formula	method	result
Fe(110) deposited on trigonal Si3N4(10-10)	r2SCAN+rVV10	shortest interfacial contact distance 1.96 Å; interface dipole barrier -0.910 eV
LaTe(100) deposited on MgO(100), lattice match 2	r2SCAN+rVV10	shortest interfacial contact distance 3.26 Å; interface dipole barrier 0.420 eV
P6422 TaSi2(10-10) on Fm-3m CaS(100), fit 2	r2SCAN+rVV10	shortest interfacial contact distance 2.47 Å; interface dipole barrier 1.02 eV
SrF2(111) deposited on SiO2(001) [I-42d]	r2SCAN+rVV10	shortest interfacial contact distance 1.62 Å; interface dipole barrier -3.47 eV
Pt(100) deposited on CaS(100)	r2SCAN+rVV10	shortest interfacial contact distance 2.38 Å; interface dipole barrier 2.45 eV
SnO2(100) deposited on GaPO4(0001), lattice match 2	r2SCAN+rVV10	shortest interfacial contact distance 1.79 Å; interface dipole barrier -0.752 eV
TiN(100) deposited on MgBr2(0001)	r2SCAN+rVV10	shortest interfacial contact distance 3.28 Å; interface dipole barrier 0.255 eV
ZrMo2O8(20-1) deposited on cubic C(111)	r2SCAN+rVV10	shortest interfacial contact distance 1.36 Å